{"compound": "monoclinic HfO2", "space_group": "P21/c", "system": "Fe on Hf's site, net spin 6 μB at charge +2 and 5 μB at charge +1", "method": "r2SCAN + one-dimensional multiphonon theory with HSE06 coupling", "remark": "the same atoms are lower as another defect; the spin is unsure; one charge would lose its carrier to a band; the host also self-traps holes; from an extrapolated curve; such values missed their lab check badly, and real capture can be far faster", "direct non-radiative multiphonon capture cross-section for holes at room temperature, defect initially in charge state +1 [cm²]": 3.9e-23}